Computed values

crystal & space group & system & theory & remark & result \\
\hline
SiSeS & No. 50 & Br substitutional on Se, 1 out of 16 & r2SCAN+D3(BJ) & - & net spin moment of the cell 1 μB; largest spin moment on one atom 0.248 μB \\
GaAs (gallium arsenide) & - & C substitutional on As, 1 out of 16 & DFT (LDA) & doubtful: it includes the strain energy of another functional's geometry & substitution energy 2.41 eV \\
vanadium chromium telluride (VCrTe$_{3}$) & No. 148 & - & revPBE & doubtful: it includes the strain energy of another functional's geometry & energy of mixing from V2Te3 and Cr2Te3 in the R-3 structure 22.29 meV/atom \\
CdSnAs$_{2}$ (cadmium tin arsenide) & No. 166 & - & DFT (r2SCAN) & - & density of states within about 0.2 eV of the Fermi level 0.549 states/eV per atom; mean Fermi velocity 7.186 10⁵ m/s \\